Simulation summary

crystal	symmetry	theory	net spin moment [μ_B/atom]
BaAlGeH	Cc	HSE06	0.00